Computed values

titanium (Ti) in No. 194, chlorine interstitial defect, lowest-energy site, Cl coordinated by 6 Ti
functional: DFT-r2SCAN
shortest chlorine-titanium distance: 2.29 Å
distance from Cl to the nearest ideal Ti lattice site: 2.05 Å